{"formula": "LaY₂Lu₃N₆", "sg": "C2/m, monoclinic", "xc": "GGA-PBEsol", "polycrystalline shear modulus in the Voigt-Reuss-Hill approximation [GPa]": 119.9, "Hill-averaged Young's modulus [GPa]": 290.1, "highest Gamma-point phonon wavenumber of the calculated cell [cm-1]": 567.5, "Poisson's ratio (Hill)": 0.210, "longitudinal wave velocity of the polycrystalline aggregate [km s⁻¹]": 6.040, "polycrystalline shear wave velocity [km s⁻¹]": 3.660}